Task: estimate the r²SCAN result for FeNiPd2P2 [P-4m2].
Answer: atomic volume 12.6 Å^3/atom

Q: What does MACE-MPA-0 (machine-learned potential) give for zinc indate [Cmcm, No. 63]?
A: The atomic volume is 12.1 Å^3/atom.